First-principles data

Calculations on C26H32B2N2P2 (space group P-1) with HSE06 yield a theoretical energy gap of 4.89 eV.
With r2SCAN, we obtain for Pt2Cu5 (space group C2/m) an imaginary dielectric function ε2 (interband only) at 3 eV of 10 and an imaginary dielectric function ε2 (interband only) at 5 eV of 5.0.
With r2SCAN, we obtain for DyPt2Si2 (space group P4/nmm) a DOS at EF with SOC of 0.45 per eV per atom.
Calculations on BaMoO3 (space group Cm) with r²SCAN+U yield an electron mass parallel to the b-axis of 1.7 m_e and an electron effective mass at 19° from the normal to the ab plane of 23 m_e.
Calculations on Na3HoTm2S6 (space group C2/m) with r2SCAN yield an electron effective mass m* of 0.54 m_e.
Calculations on MoPt6Ga (space group P4/mmm) with r2SCAN yield a number of 4d electrons per molybdenum atom in filled states of 5.0, a mean energy of the filled molybdenum 4d states measured from the Fermi level of -3.66 eV, a number of 5d electrons per platinum atom in filled states of 8.9, a mean energy of the filled platinum 5d states measured from the Fermi level of -3.93 eV, a number of 4s electrons per gallium atom in filled states of 1.3 and a mean energy of the filled gallium 4s states measured from the Fermi level of -7.44 eV.
Calculations on TaSnSb (space group Fddd) with r2SCAN yield an average Bader volume per Ta atom of 16.8 Å³, an average Bader volume per Sn atom of 23.8 Å³ and an average Bader volume per Sb atom of 25.6 Å³.
With r2SCAN, we obtain for K2BaPuO6 (space group P21/c) a number of 5f electrons per plutonium atom in filled states of 4.7, a VBM-referenced center of mass of the occupied Pu 5f partial DOS of -2.11 eV, a number of 2p electrons per oxygen atom in filled states of 4.7 and a VBM-referenced center of mass of the occupied O 2p partial DOS of -1.77 eV.
Calculations on TiNiGa (space group P6_3/mmc) with r2SCAN (remark: metallic, and in good metals electrons carry most of the heat) yield a B/G of 2.11, a longitudinal sound velocity of 5.93 km s⁻¹, a transverse sound velocity of 3.19 km s⁻¹, a mean sound speed of 3.56 km s⁻¹, a ΘD of 445 K and a lower limit of lattice thermal conductivity of 1.2 W m-1 K-1.
Calculations on TiPt6Sb (space group P4/mmm) with r2SCAN yield a reflectivity for light of wavelength 450 nm of 61 %, a reflectivity for light of wavelength 550 nm of 59 %, a reflectivity for light of wavelength 633 nm of 58 % and a reflectivity for light of wavelength 650 nm of 58 %.
With r²SCAN+rVV10, we obtain for C12H12Cl4N2O2Pu (space group P-1) an elastic tensor component C11 of 38.3 GPa, an elastic tensor component C12 of 15.3 GPa, an elastic tensor component C13 of 16.0 GPa, an elastic tensor component C22 of 26.5 GPa, an elastic tensor component C23 of 17.1 GPa and an elastic tensor component C33 of 24.6 GPa.
With r2SCAN, we obtain for Rb3LaAc2O6 (space group C2/m) a bulk modulus under hydrostatic loading of 62.7 GPa.
Calculations on CdAsSe2Cl (space group C2/m) with r²SCAN+rVV10 yield a hole mass along the b-axis of 0.66 m_e, an effective mass of holes at an angle of 9° to [10−1] of 0.81 m_e and an effective mass of holes at an angle of 9° to [101] of 1.2 m_e.
Calculations on CaLaPtGa (space group Amm2) with r2SCAN yield a bulk resistivity times mean free path along the axis where the product is largest of 28.9 ×10⁻¹⁶ Ω m².
Calculations on ScZr2AlC (space group P4/mmm) with r2SCAN yield a first-neighbor distance r(Sc–C) of 2.23 Å, a first-neighbor distance r(Zr–C) of 2.26 Å and a first-neighbor distance r(Zr–Al) of 3.18 Å.
With r2SCAN, we obtain for PbCrPa2O8 (space group Cmmm) a m*_DOS (electrons) of 1.9 m_e, an electron effective density of states (Nc) at 300 K of 6.5e+19 cm⁻³, a ΔE to next CB (same spin) of 0.00 eV, an effective hole mass of 1.1 m_e, a mh* (DOS) of 1.3 m_e and an effective density of states at the valence band edge at 300 K of 3.6e+19 cm⁻³.
Calculations on FrLiCu2Cl4 (space group I222) with r²SCAN+rVV10 shifted to the HSE06 gap yield a n(0) of 1.71, a high-frequency relative permittivity of 2.92, a n(589 nm) of 1.74, a zero-frequency electronic birefringence Δn(0) of 0.020, a 589 nm birefringence of 0.029 and an Abbe number Vd of 33.
With r2SCAN, we obtain for ScPd8Te2 (space group Immm) a CIELAB lightness of 77, an a* (CIELAB colour) of 2, a CIE 1976 b* coordinate of 0.00 and a CIE 1976 a,b chroma of 2.
Calculations on Sc2MgGaN (space group P4/mmm) with r2SCAN yield a nitrogen electric field gradient (Vzz) of 1.76 ×10²¹ V/m², a η of the EFG at N of 0.00, a N quadrupolar coupling magnitude of 0.871 MHz and a highest-frequency N NQR line of 0.654 MHz.
With r2SCAN, we obtain for K4ZnF6 (space group R-3c) a number of 3p electrons per potassium atom in filled states of 6.0, a VBM-referenced center of mass of the occupied K 3p partial DOS of -10.47 eV, a number of 3d electrons per zinc atom in filled states of 10, a VBM-referenced center of mass of the occupied Zn 3d partial DOS of -2.79 eV, a number of 2p electrons per fluorine atom in filled states of 5.8 and a VBM-referenced center of mass of the occupied F 2p partial DOS of -1.59 eV.
Calculations on Co2P3O10 (space group P-1) with r²SCAN+U yield an electron effective mass m* along a direction tilted 7° from the reciprocal axis a* of 35 m_e.
With r2SCAN, we obtain for MnNi4Ir (space group Cmmm) a Fermi-level density of states of 0.78 per eV per atom.
Calculations on Ca2AgAl7 (space group P4mm) with r2SCAN yield an ωp of 4.22 eV, a root mean square (RMS) electron velocity on the Fermi surface of 8.23 ×10⁵ m/s, a λ × ρ0 of 24.4 ×10⁻¹⁶ Ω m², a minimum unscreened plasma frequency of 1.30 eV, a largest intraband plasma frequency of 5.08 eV and a resistivity scaling figure of merit ρλ for the best axis of 17.0 ×10⁻¹⁶ Ω m².
Calculations on AgFe(CO3)2 (space group R-3) with r²SCAN+U yield an oxygen electric field gradient (Vzz) of 12.1 ×10²¹ V/m², a η of the EFG at O of 0.94, an O quadrupolar coupling magnitude of 7.49 MHz and a highest-frequency O NQR line of 2.00 MHz.